Simulation summary

Crystal  Space group  Case  Method  Remark  Result
monoclinic MoTiSeTe₃  C2/m  -  r²SCAN  doubtful: it includes the strain energy of another functional's geometry  heat of formation -0.57 eV atom⁻¹
orthorhombic Rh₂₀CrV₃  Fmm2  -  PBEsol  -  heat of formation -0.20 eV atom⁻¹
cubic FeWV₂  Fm3̄m  -  r2SCAN+rVV10  -  density of states within about 0.2 eV of the Fermi energy 0.387 states/eV per atom; average Fermi velocity 2.903 10⁵ m/s
La₂GdO₃  -  (101̄0) surface slab, ~9 Å thick, indexed on the ordered crystal's axes, outermost La replaced by Lu  PBEsol  -  total magnetic moment per atom 1.19 Bohr magnetons per atom